TASK gives interstitial oxygen near the interface between amorphous Al<sub>2</sub>O<sub>3</sub> and the underlying amorphous InGaZnO<sub>4</sub> (site in a-Al<sub>2</sub>O<sub>3</sub> at 5.0 Å from interface no. 2, bound to 1 O in the +2 state and to 3 Al in the -2 state) (remark: one site in one model; one charge is only metastable; the glass itself may hold the carrier; not converged with the cell's size; its depth differs with its charge; the same calculation in HSE06 missed its lab check) a (+2/0) charge transition level above the VBM of amorphous InGaZnO<sub>4</sub> of 0.13 eV.
HISS predicts that C in place of O near the interface of amorphous SiO<sub>2</sub> atop amorphous InGaZnO<sub>4</sub> in model 2 (3.4 angstroms inside the InGaZnO<sub>4</sub> (amorphous) from interface 2) (remark: one site in one model; a metastable level in HSE06; includes a wider rearrangement of the stack; the same calculation in HSE06 missed its lab check) has a (+3/+2) charge transition level above the VBM of amorphous InGaZnO<sub>4</sub> of 2.55 eV.